DFT results

compound; symmetry; case; method; remark; CQ(⁵¹V) [MHz]; asymmetry of the EFG tensor
4H-silicon carbide; P6₃mc; complex formed by a Sc-on-Si substitution and a vanadium-on-Si substitution, 4H polytype, charge -1, spin 1/2, on the quasi-cubic site of Si and the quasi-cubic site of Si, about C1 symmetry, nucleus: V with 4 C at 1.88 to 2.00 Å, part of the defect and with the most spin; HSE06 hybrid DFT; not checked against measurements; -4.62; 0.42